Simulation summary

When Hf4SiGe3S4 (I-42m) is calculated with DFT-LDA, the formation energy from the elements is -1.28 eV atom⁻¹.
When PtCu3 (Pm-3m) (at 1.5 GPa) is calculated with DFT (PBE), the atomic volume is 12.9 Å³ per atom.